Calculated properties

Task: estimate the ωB97M-V//ωB97X-D3(BJ) result for the gas-phase reaction CoCp2 + Si(OH)(NH2)3 → Co(OSi(NH2)3)Cp + CpH (second reactant: a molecular model of a silanol on nitride; surface modeled: silicon nitride) (remark: not checked against measurements; another of the model's groups binds in the highest saddle, which may lie too low).
Answer: ΔH<sub>act</sub> at 298 K (quartet PES, separated reactants as zero) 43.2 kJ/mol

Task: estimate the RPBE//rev-vdW-DF2 result for surface-bound TiBr<sub>4</sub> on aluminum-terminated Al<sub>3</sub>Ti(110) (remark: the same calculation in rev-vdW-DF2 missed its lab check; the program warned about an electronic state).
Answer: binding energy to the surface (negative if bound) -1.00 eV and formation energy with Ti(s), HBr(g) and H<sub>2</sub>(g) as reference states -5.76 eV

Q: What does r²SCAN+rVV10 give for a slab model of the orthorhombic Pbcn ZrO<sub>2</sub> (111) surface (free-standing, 5 cation layers) (indexed with a = 5.0 Å, b = 5.6 Å, c = 5.2 Å, slab cell relaxed in plane, per-area values normalized to the as-cut area, no adsorbates) (remark: not checked against measurements; the Pbcn crystal isn't quite a minimum; the film left that phase as it relaxed, and what it became depends on the search)?
A: The interlayer separation Δz between cation planes 1 and 2 (plane 1 at the surface, two-face average) is 3.510 angstrom and the interlayer separation Δz between cation planes 2 and 3 (plane 1 at the surface, two-face average) is 3.521 angstrom.

Task: estimate the scalar-relativistic LDA result for an isolated pair of neutral Y and Ta atoms (lowest electronic state found, spin-unrestricted) (remark: unlike r2SCAN's).
Answer: twice the total spin projection (2S_z) at 1.4 Å 2, twice the total spin projection (2S_z) at 1.5 Å 2, twice the total spin projection (2S_z) at 1.6 Å 2 and twice the total spin projection (2S_z) at 1.8 Å 2

Q: What does transition-state theory on optB88-vdW//r²SCAN+rVV10 give for the reaction Hf(NMe2)4 → C8H23HfN4* + H* (by C-H scission; Hf(NMe2)4 = tetrakis(dimethylamido)hafnium) at a full inhibitor layer of butanethiol (bound by BuSH → C4H9S* + H*; 5.1 per nm²), less one molecule per cell, on bare (001) face of TiSi<sub>2</sub> in the C54 structure (Strukturbericht notation) (at a gas pressure of 10 Pa, in a 1.57 nm² simulation cell) (remark: not checked against measurements; a product has no bond to the surface, and might desorb; an unconfirmed saddle; assumes that the H is carried off; the slab has a lower form; with estimated vibrations)?
A: The log₁₀ of the net reaction rate per surface site (s⁻¹) at 150 °C, side reactions ignored is -21.9, the log₁₀ of the net reaction rate per surface site (s⁻¹) at 250 °C, side reactions ignored is -19.1 and the log₁₀ of the net reaction rate per surface site (s⁻¹) at 350 °C, side reactions ignored is -17.1.

Q: What does r²SCAN-D4/SMD//B3LYP-D4 give for the aqueous cleavage of the Y-O bond of Y(OH)F(H2O)-OY(OH)2(H2O) (a cluster model of Y2O3) by H3PO4 (3 further explicit waters, etchant at 1 mol/L, a path on which the metal first binds the new group) (remark: this method missed its lab check; the vibrations don't confirm a saddle; the metal has fewer neighbors than in many solids, so may react far more easily than its film; the metal may hold too few waters; ωB97M-V's barriers on metals are below measured ones; forms with a further bridge, which can be much lower, were left out)?
A: The Gibbs free energy of activation ΔG‡ at 25 °C for the greatest climb from the reactants or any previously reached minimum is 29.0 kJ/mol and the log10 k (Eyring, per bond, k in s⁻¹, 25 °C, 1 M etchant) is 7.7.

Q: What does DFT-r2SCAN give for an In atom (bonded to 4 O; to 5 O without the defect; 3.42 Å from the defect) at an O vacancy holding two H (charge 0; as two H on metals; the missing O was bonded to 1 In, 1 Ga and 2 Zn; nearest metals Ga at 1.9 Å, Zn at 2.2 Å, In at 2.4 Å, Zn at 2.5 Å and Ga at 3.5 Å) in non-crystalline InGaZnO<sub>4</sub> formed by cooling at 3 kelvin per picosecond (remark: such values missed their lab check, which had only other elements; a learned potential made the glass)?
A: The ¹¹⁵In NMR quadrupolar coupling parameter C_Q is 181 MHz and the asymmetry parameter η of the electric field gradient tensor is 0.33.

Q: What does DFT-r2SCAN give for an arsenic interstitial defect in bixbyite In<sub>2</sub>O<sub>3</sub> (ground-state configuration along the migration path) (remark: a rival form or path lies close; not checked against measurements)?
A: The relaxation volume in charge state +3 with the Fermi level at the valence band maximum is 19.5 Å³ and the charge-state +3 relaxation volume, Fermi level pinned to the conduction band edge is 35.7 Å³.

Task: estimate the r²SCAN + T-matrix and Boltzmann transport result for manganese at a substitutional site in diamond cubic Si (neutral charge state, spin magnetic moment 3 μ<sub>B</sub>) (remark: this method missed its lab check; leaves out scattering by the defect's spin or reorientation; rough, as its electronic state depends on the k-points; sensitive to a small gap between the defect's levels).
Answer: defect concentration for a 10% reduction in lattice thermal conductivity at room temperature 5.3e+17 per cm³ and defect concentration for a 50% reduction in lattice thermal conductivity at room temperature 1.8e+19 per cm³

Task: estimate the RPBE//r²SCAN+rVV10 result for the etch step *Pt + *F → PtF(g) (the Pt is an adatom, and takes F from the terrace) on Pt(111) with its terrace covered by 0.9 F per nm² (1.07 nm² supercell) (remark: not checked against measurements; another form of the site takes a further ligand with no barrier; its electronic state is in doubt; the saddle may be that of another motion).
Answer: E<sub>act</sub> 0.35 eV and reverse reaction barrier with the products still adsorbed 1.44 eV

Task: estimate the r²SCAN+rVV10//rev-vdW-DF2 result for an adlayer of CH3CH(CH2)CH3 on Al/Co-terminated CoAl(110) (0.91 nm² cell) (remark: not checked against measurements; the slab's lower magnetic state isn't used).
Answer: average formation energy per adsorbate at a coverage of 1.1 nm⁻², relative to gas-phase CH<sub>4</sub> and H<sub>2</sub> 2.10 eV, average formation energy per adsorbate at a coverage of 2.2 nm⁻², relative to gas-phase CH<sub>4</sub> and H<sub>2</sub> 2.09 eV, average formation energy per adsorbate at a coverage of 3.3 nm⁻², relative to gas-phase CH<sub>4</sub> and H<sub>2</sub> 2.12 eV, average formation energy per adsorbate at a coverage of 4.4 nm⁻², relative to gas-phase CH<sub>4</sub> and H<sub>2</sub> 2.15 eV and average formation energy per adsorbate at a coverage of 5.5 nm⁻², relative to gas-phase CH<sub>4</sub> and H<sub>2</sub> 2.83 eV

Q: What does ωB97M(2)//PBE0-D3(BJ) give for the gas-phase reaction Y(OMe)3 → YH(OMe)2 + HCHO (remark: not checked against measurements; the saddle lies below the separated products)?
A: The single-step barrier height in enthalpy at 298 K is 180.0 kJ/mol.

Q: What does rev-vdW-DF2 give for Si<sub>2</sub>H<sub>6</sub>* → 2 SiH<sub>3</sub>* on Br-precovered Mo(110) (3.6 Br/nm²) (supercell area of 1.12 nm²) (remark: this method missed its lab check on clean surfaces' barriers; an adsorbed state may be short-lived; only an estimate, as no saddle converged; further bonds break past the saddle; the top lies below the separated reactants or products)?
A: The E<sub>a</sub>,rev (from separately adsorbed products) is 2.13 eV.

Q: What does LAK on r²SCAN geometries give for an O atom (bonded to 3 In at 2.10 to 2.15 Å) in In-Ga-Zn oxide (amorphous, 4:1:1 metal atomic ratio) (sample 1, generated by quenching, no defect introduced) (remark: such values missed their lab check; a learned potential made the glass)?
A: The nuclear quadrupole coupling constant C_Q of ¹⁷O is 5.23 MHz.

Task: estimate the DD-r²SCAN result for a chromium-on-hafnium substitution in monoclinic HfO<sub>2</sub> (lowest formation energy configuration for each q) (remark: the supercell may bias an open shell's anisotropy; not checked against measurements).
Answer: slope of the defect formation energy versus biaxial strain in the (001) plane (tensile positive) for charge state 0 191 meV/% and formation energy change per unit tensile strain under [100] uniaxial stress, defect charge 0 29 meV/%

Task: estimate the DFT-r2SCAN result for O at the coincidence interface of Ir(111) with O-terminated α-quartz SiO2(0001) (minimum-energy interstitial site, 1 solute atom/0.83 nm², supercell matching 13:4 surface cells, rotation θ = 13.9°, ε(SiO<sub>2</sub>) = -0.4%, -0.4%) (remark: not checked against measurements; an idealized interface, with no sites tried inside the SiO2; the partner has distorted).
Answer: segregation energy relative to a substitutional site in bulk Ir (negative = favorable segregation) -2.93 eV

Q: What does RPBE//rev-vdW-DF2 give for an adlayer of Cp on Ir(211) (1.82 nm² cell) (remark: not checked against measurements; a forced packing, past saturation)?
A: The average formation energy per adsorbate at a coverage of 4.4 nm⁻², relative to gas-phase CH<sub>4</sub> and H<sub>2</sub> is 6.79 eV and the average formation energy per adsorbate at a coverage of 4.9 nm⁻², relative to gas-phase CH<sub>4</sub> and H<sub>2</sub> is 7.08 eV.

Q: What does DFT-r2SCAN give for an O atom (bonded to 2 In and 1 Ga; 2.95 Å from the defect) at an O vacancy (charge 0; the missing O was bonded to 1 In, 1 Ga and 1 Zn; nearest metals Ga at 1.4 Å, Zn at 2.0 Å, In at 2.0 Å, In at 3.3 Å and Zn at 3.4 Å) in amorphous In-Ga-Zn oxide (In:Ga:Zn = 2:3:1) (remark: such values missed their lab check; a learned potential made the glass)?
A: The nuclear quadrupole coupling constant C_Q of ¹⁷O is 4.07 MHz and the asymmetry parameter η of the electric field gradient tensor is 0.83.

Q: What does LAK on r²SCAN geometries give for an O atom (neighbours Ga at 1.81 Å (which has 3 O), Zn at 1.98 Å (4 O), In at 2.12 Å (5 O); 2.99 Å from the defect) at an O vacancy (charge +1; the missing O was bonded to 1 In, 2 Ga and 1 Zn; nearest metals Ga at 1.8 Å, In at 1.9 Å, Ga at 2.1 Å, Zn at 2.5 Å and Zn at 3.5 Å) in amorphous In-Ga-Zn oxide (In:Ga:Zn = 1:2:1) (remark: not checked against measurements; a learned potential made the glass; this form is never the stable one in HSE06)?
A: The isotropic hyperfine interaction constant of the ¹⁷O nucleus is -39.7 MHz, the smallest-magnitude principal value of the ¹⁷O hyperfine tensor is -26.2 MHz, the intermediate-magnitude ¹⁷O A-tensor principal component is -26.7 MHz and the ¹⁷O hyperfine tensor eigenvalue of greatest magnitude is -66.2 MHz.

Q: What does DD-PBE0 on HSE06 geometries give for interstitial B in zinc-blende SiGe (space group F-43m) (an ordered alloy, charge 0, spin 1/2, about Cs symmetry, nucleus: Si with 1 B at 1.95 Å and 3 Ge at 2.38 to 2.45 Å, 3.31 Å from the atom with the most spin) (remark: this charge is never the stable one)?
A: The atomic spin population (Voronoi partitioning) is 0.021 electrons.

Q: What does r²SCAN-D4/SMD//B3LYP-D4 give for the aqueous cleavage of the Si-Br bond of Si(SiH3)3-Br (a cluster model of silicon after a halogen's etch) by HF (1 further explicit water, etchant at 1 mol/L, associative path) (remark: this method missed its lab check; rough, as its top isn't a saddle)?
A: The Gibbs free energy of activation ΔG‡ at 25 °C for the greatest climb from the reactants or any previously reached minimum is 87.6 kJ/mol and the log10 k (Eyring, per bond, k in s⁻¹, 25 °C, 1 M etchant) is -2.5.

Task: estimate the r²SCAN+rVV10 result for an F atom (bonded to C; F-C 1.38 Å; one of 2 alike) of intact adsorbed hexafluorobutadiene on bare Rh(111) slab (coverage = 1.01/nm2).
Answer: vertical offset Δz from the highest non-H atom of the pre-adsorption surface 3.0 angstrom

Task: estimate the r²SCAN+rVV10 result for the reaction WCl5 → WCl5* (between the inhibitors) at a full inhibitor layer of bis(dimethylamino)dimethylsilane (bound by SiMe2(NMe2)2 → SiC4H12N* + C2H6N*; 1.3 per nm²) on W(110) (clean surface) (surface cell area 1.48 nm²) (remark: not checked against measurements; the top may be a constrained point on the way into the layer).
Answer: E<sub>TS</sub> − E(separated reactants) -1.45 eV

Q: What does r²SCAN + transition-state theory with a kT/h prefactor give for an unsaturated Ga bond with As_2O back-bonds near the interface of Al<sub>2</sub>O<sub>3</sub> on cation-terminated In<sub>0.5</sub>Ga<sub>0.5</sub>As(001) (0.5 Å into the In0.5Ga0.5As from interface 2, the lower cation-terminated (001) face of In0.5Ga0.5As against Al2O3, total charge 0, reaction: Ga-H → H in one of that atom's back bonds) (remark: one path at one site in one model; the bonds that change differ from those named; not checked against measurements)?
A: The log10(k<sub>forward</sub> [s⁻¹]), ZPE included, at 125 °C is -6.5, the log10(k<sub>forward</sub> [s⁻¹]), ZPE included, at 400 °C is 1.7, the log10(k<sub>reverse</sub> [s⁻¹]) at 125 °C, incl. ZPE is 2.2 and the log10(k<sub>reverse</sub> [s⁻¹]) at 400 °C, incl. ZPE is 6.8.

Q: What does HSE06 ΔSCF give for an O atom (bonded to 2 Si at 1.62 Å with an angle of 127°; 2.7 Å into the amorphous SiO2 from the SiO2/HfO2 interface nearest the channel's lower face) in a stack of HfO2/nitrided SiO2 on Si(001) (remark: atoms' shifts narrowly missed their lab check; one small model of the interface)?
A: The O 1s core-level shift (CLS) from the average BE inside the amorphous SiO<sub>2</sub> covering the channel's upper face is 0.63 eV.

Task: estimate the DFT-r2SCAN result for Mn impurity at the Σ5 (210)[001] symmetric tilt grain boundary in face-centered cubic Cu (0.86 nm² per solute atom) (remark: not checked against measurements).
Answer: FS segregation energy with the solute in its most stable site on either fracture surface, substitutional site in bulk Cu as zero (negative = bound) -0.22 eV

Q: What does PBEsol ΔSCF on r²SCAN+rVV10 geometries give for a surface Ru atom (bonded to H and 9 Ru, and to C of the adsorbate; 0.1 Å above the adsorbate-free surface's top heavy atom; one of 3 alike) beside reacted Ru(EtCp)2 (split into C14H16Ru (on Ru) and 2 × H (on Ru)) on bare Ru(0001) slab (coverage = 0.99/nm2) (remark: its lab check passed, but had no case like this; other products may be lower)?
A: The Ru 3d5/2 binding energy (referenced to the Fermi level, calibrated to one measured line) is 279.81 eV and the Ru 3d5/2 relative binding energy (substrate line set to zero) is -0.18 eV.

Task: estimate the CCSD(T)//ωB97X-D3(BJ) result for dissociative ionization of gas-phase MoOF<sub>4</sub> by electron impact to give MoOF<sub>3</sub>⁺ + F + 2e⁻ (remark: not checked against measurements; some of this molecule's thresholds have a large triples correction).
Answer: thermochemical reaction threshold ΔE(0 K) 13.48 eV

Q: What does r²SCAN ΔSCF give for a Ga atom (neighbours O at 1.84, 1.86 and 1.87 Å; H at 1.57 Å; nearest metal Ga at 2.97 Å; 1.57 Å from the defect) at an O vacancy holding one H (charge -1; as H on metal; the missing O was bonded to 3 Ga; nearest metals Ga at 1.8 Å, Ga at 1.9 Å, Ga at 2.3 Å, Zn at 3.1 Å and Zn at 3.2 Å) in amorphous Ga-Zn-O with Ga:Zn = 1:1 (remark: not checked against measurements; a learned potential made the glass; metals trap two of the electrons, and in HSE06 such forms are almost never as stable as charge +1; without the cell's charged background, about 0.2 eV higher per unit of positive charge)?
A: The Ga 2p XPS binding energy shift vs. the mean over Ga atoms in the defect-free film is -0.06 eV.

Task: estimate the r²SCAN ΔSCF on r²SCAN+rVV10 geometries result for a Cl atom (bonded to Al and 2 Ru of the surface; one of 2 alike) of reacted SnCl4 (split into Cl2Sn (on Ru) and 2 × Cl (on Al and Ru)) on clean (110)-oriented RuAl surface (coverage = 1.00/nm2) (remark: not checked against measurements; other products may be lower).
Answer: Cl 2p3/2 core-electron binding energy shift (ΔCEBE) relative to Cl bound to Sn in an isolated SnCl<sub>4</sub> molecule once the adsorbate-free substrate's work function is added -2.68 eV, initial-state contribution to the chlorine 2p3/2 chemical shift from chlorine bonded to tin in SnCl<sub>4</sub> vapour, corrected by adding the adsorbate-free substrate's work function 0.17 eV and Cl 2p3/2 BE shift due to final-state effects, referenced to Cl bound to Sn in SnCl<sub>4</sub> vapor (WF of the adsorbate-free surface added to the BE) -2.85 eV

Q: What does PBEsol on r²SCAN+rVV10 geometries give for a (111) superlattice of perovskite SrTiO3 and CaZrO3 (2 and 2 cation planes in turn, stress-free, space group R3, pseudocubic axes a ≤ b ≤ c) (remark: not checked against measurements)?
A: The average Born effective charge of Ti along the a axis is 6.03 e, the mean Born effective charge Z*<sub>bb</sub> of Ti is 6.03 e, the average dynamical effective charge of titanium in the c direction is 6.04 e, the average Born effective charge of Zr along the a axis is 6.07 e, the mean Born effective charge Z*<sub>bb</sub> of Zr is 6.07 e and the average dynamical effective charge of zirconium in the c direction is 6.08 e.

Q: What does transition-state theory on r²SCAN+rVV10 give for the reaction N-H* + MoF6 → N-MoF5* + HF on a-Si<sub>3</sub>N<sub>4</sub> with 4.3 F/nm² and 4.3 NH/nm² (at a gas pressure of 10 Pa, in a 1.16 nm² simulation cell) (remark: not checked against measurements; its edge-sharing tetrahedra may be unusually reactive; one patch of a glass that a learned potential made; the slab has a lower form; with estimated vibrations)?
A: The E<sub>A</sub> (Arrhenius) for volatile product desorption at 250 °C is 0.38 eV, the log10 A (s⁻¹) for desorption of the gaseous product at 250 °C is 16.1 and the log10 of the desorption rate constant of the gaseous product in s⁻¹ at 250 °C is 12.5.